First-principles data

- HfO2 (Pbcn, SG 60), clamped to the polar phase's (011) plane at +3% biaxial strain, in its own lowest orientation: DFT (PBEsol) (remark: not checked against measurements) energy above the polar Pca2_1 film 42.9 meV per formula unit
- glassy SiO2, one Ar atom: r²SCAN+rVV10 (remark: a learned potential made the glass) solution energy at the most stable site (relative to the free gas, negative if bound, median of 5 cells) -0.25 eV, E_sol + ΔZPE (lowest-energy site, free-gas reference, negative if bound, median of 5 cells) -0.24 eV
- gaseous SiMe2Et, name: ethyldimethylsilicon: binary-encounter-Bethe (BEB) theory on Hartree-Fock orbitals with an ωB97M-V threshold (remark: not checked against measurements) total electron-impact ionization cross section Q_ion(50 eV) 14.5 Å², total electron-impact ionization cross section Q_ion(70 eV) 15.1 Å², total electron-impact ionization cross section Q_ion(100 eV) 14.4 Å², total electron-impact ionization cross section Q_ion(200 eV) 11.1 Å², total electron-impact ionization cross section Q_ion(500 eV) 6.39 Å², total electron-impact ionization cross section Q_ion(1000 eV) 3.84 Å²
- W/o-Hf0.5Zr0.5O2/W stack in short circuit ((001)-oriented Pca2_1 film, (110)-oriented metal), 8 cation planes thick, ordered alloy, bcc W strained to fit the film, abrupt single-domain model, polarization counted from cubic fluorite, with 1/2 O removed and 1/2 N added for each outermost cation at its top interface, at the top electrode: RPBE on r²SCAN+rVV10 geometries (remark: the same calculation in r2SCAN+rVV10 missed its lab check; includes any change in the interface's bonding) electron barrier with polarization pointing away from the electrode minus that with it pointing toward the electrode 0.42 eV